We ran revPBE on TiBr$_2$ (P$\bar{3}$m1) and found that its spin moment at the Ti site is 1.44 Bohr magnetons.

When GaTi$_2$ (P6$_3$/mmc) is calculated with OFR2, the spin moment at the Ti site is 0.00 Bohr magnetons.

When Mn$_2$Ti (P6$_3$/mmc) is calculated with AM05, the spin moment at the Ti site is 0.00 Bohr magnetons and the spin moment at the Mn site is 0.00 Bohr magnetons.

When B19 PtTi is calculated with DFT (PBE), the spin moment at the Ti site is 0.00 Bohr magnetons.

When gamma-TiAl (P4/mmm) is calculated with vdW-DF2, the spin moment at the Ti site is 0.00 Bohr magnetons.

When half-Heusler SnCoTi is calculated with r2SCAN+D3, the spin moment at the Ti site is 0.24 Bohr magnetons and the spin moment at the Co site is 1.11 Bohr magnetons.

When TiRh (P4/mmm) is calculated with LAK, the spin moment at the Ti site is 0.29 Bohr magnetons.

When B2 NiTi (Pm$\bar{3}$m) is calculated with optB86b-vdW, the spin moment at the Ti site is 0.00 Bohr magnetons and the spin moment at the Ni site is 0.00 Bohr magnetons.

When half-Heusler TiCoSb (F-43m) is calculated with DFT (LDA), the spin moment at the Ti site is 0.00 Bohr magnetons and the spin moment at the Co site is 0.00 Bohr magnetons.

We ran vdW-DF-cx on rhombohedral TiF$_3$ and found that its spin moment at the Ti site is 0.72 Bohr magnetons.

We ran BEEF-vdW on TiOBr (Pmmn) and found that its spin moment at the Ti site is 0.68 Bohr magnetons.

We ran PBE0 on Na2Ti2Sb2O (I4/mmm) and found that its spin moment at the Ti site is 0.76 Bohr magnetons.